Ni2Pt7 (space group No. 69) | DFT (PBEsol) | magnetization M 0.3 μ_B/atom